Simulation summary

Q: What does DFT (r2SCAN) give for orthorhombic BaSrPdAu (space group Amm2)?
A: The principal EFG component V<sub>zz</sub> at the Au site is 21.5 ×10²¹ V/m², the (V<sub>xx</sub> − V<sub>yy</sub>)/V<sub>zz</sub> at the Au site is 0.26, the Au quadrupolar coupling constant C<sub>Q</sub> (absolute value) is 285 MHz and the highest Au NQR frequency is 144 MHz.

Task: estimate the r²SCAN + SOC result for monoclinic V<sub>2</sub>Rh<sub>3</sub>Cu (space group P2/m).
Answer: magneto-crystalline anisotropy energy density K<sub>MCA</sub> 0.019 MJ/m³ and anisotropy energy E<sub>ani</sub> 0.0047 meV per magnetic atom

Q: What does DFT (r2SCAN) give for the 193Ir Mössbauer effect in tetragonal Ca<sub>2</sub>La<sub>2</sub>Ir (space group P4/mmm)?
A: The Ir quadrupole splitting is -5.65 mm/s, the principal EFG component V<sub>zz</sub> at the Ir site is -36.6 ×10²¹ V/m² and the (V<sub>xx</sub> − V<sub>yy</sub>)/V<sub>zz</sub> at the Ir site is 0.00.

Task: estimate the r²SCAN+rVV10 result for tetragonal Cs<sub>2</sub>HgAlBr<sub>5</sub> (space group I4mm).
Answer: Hg quadrupolar coupling constant C<sub>Q</sub> (absolute value) 13.2 MHz and highest Hg NQR frequency 6.60 MHz

Task: estimate the r²SCAN+rVV10 result for tetragonal TaP(001) on top of monoclinic Ta<sub>2</sub>Se<sub>3</sub>(10-1) (remark: the work of separation and contact potential missed their lab checks).
Answer: work of separation 0.83 J/m^2 and ΔΦ (TaP relative to Ta<sub>2</sub>Se<sub>3</sub>) -0.19 eV

Task: estimate the hybrid DFT (HSE06) result for an O interstitial next to a Nb atom occupying a Hf lattice site in monoclinic hafnium(IV) oxide (remark: Nb_Hf–O_i(+1) is lower with its parts further apart).
Answer: association energy (> 0 is attractive) for (Nb<sub>Hf</sub>-O<sub>i</sub>)<sup>1+</sup> from Nb<sub>Hf</sub><sup>1+</sup> + O<sub>i</sub><sup>0</sup> -0.14 eV

Task: estimate the DFT (r2SCAN) result for monoclinic CsV<sub>4</sub>S<sub>8</sub> (space group C2).
Answer: VB effective density of states at 300 K 2.6e+19 cm⁻³, energy separation to the next valence band of the same spin 0.11 eV and energy separation between the spin-up and spin-down valence-band maxima 0.08 eV

Q: What does r²SCAN + SOC give for Mn2AuGa (space group P4/mmm)?
A: The μ<sub>orb</sub> of Mn (spins ∥ c) is 0.003 Bohr magnetons, the μ<sub>orb</sub> of Ga (spins ∥ c) is -0.003 Bohr magnetons, the Mn orbital moment for magnetization along the a axis is 0.008 Bohr magnetons and the Ga orbital moment for magnetization along the a axis is -0.002 Bohr magnetons.

Q: What does hybrid DFT (HSE06) give for monoclinic Rb2TcS3 (space group C2/m, No. 12)?
A: The calculated minimum direct energy gap is 1.01 eV.

Q: What does r²SCAN+rVV10 with HSE06 band edges give for Pnma BiCuS2(001) on Pnnm In4Se3(010) (remark: this method missed its lab check)?
A: The ΔE<sub>c</sub> (BiCuS<sub>2</sub> relative to In<sub>4</sub>Se<sub>3</sub>) is -0.32 eV.

Q: What does r²SCAN + SOC give for tetragonal LaFeNiSi<sub>2</sub> (space group I-4m2)?
A: The μ<sub>orb</sub> of Fe (spins ∥ [1 −1 0]) is 0.065 Bohr magnetons and the μ<sub>orb</sub> of Fe (spins ∥ [110]) is 0.062 Bohr magnetons.

Q: What does r²SCAN+rVV10 shifted to the HSE06 gap give for tetragonal Rb<sub>2</sub>CuAuBr<sub>2</sub>Cl<sub>4</sub> (space group I4/mmm)?
A: The coefficient of direct absorption for 589 nm light is 36 per μm.